1. LuB2C2 (space group P4/mbm, #127): r2SCAN meta-GGA shear modulus 129 GPa, Young's modulus 316 GPa